First-principles data

1. berndtite (SnS₂) in P3̄m1: r2SCAN+D3(BJ) average volume per atom 23.0 A^3/atom
2. BaSrTi2O6 in Fm-3m: r2SCAN average volume per atom 12.4 A^3/atom